[ωB97M-V with measured sublimation enthalpies] reaction Mo(N(CH3)2)4(g) + 0.3429 CH3CH2I(g) + 4/5 H2(g) → Mo(s) + 24/7 HN(CH3)2(g) + 0.3429 CH2CHI(g) + 2/7 C2H6(g) + 4/7 HCN(g) (remark: this method missed its lab check): reaction enthalpy ΔH at T = 298 K = -1.21 eV